Computed values

| Crystal | System | Theory | Remark | Binding energy (positive if bound) relative to interstitial H 4.3 Å into the β-Ga2O3 (Fermi level at mid-gap of β-Ga2O3) [eV] |
|---|---|---|---|---|
| W on Ga's site with added H near the interface of amorphous Al2O3 on β-Ga2O3(-201) | 7.0 Å into β-Ga2O3 from interface 1 | DFT-HSE06 | one site in one model; the passivant doesn't stay bonded at the defect; not checked against measurements | -0.80 |